crystal; space group; method; remark; result
Bi1 S2 Sc3 Te4; No. 160; r2SCAN+D3(BJ); -; lowest Γ-point phonon frequency excluding acoustic modes (imaginary reported as negative) 17.49 cm⁻¹
N2 Sc2 Zr1; No. 166; HSE06; doubtful: it includes the strain energy of another functional's geometry; formation energy from the elements -1.61 eV atom⁻¹
TaFeCoSi; F-43m; BEEF-vdW; -; lowest Γ-point phonon frequency excluding acoustic modes (imaginary reported as negative) 194.5 cm⁻¹
Cu2CdSiS2Se2; Fmm2; WC; -; calculated lowest direct band-gap energy E_dir 0.613 eV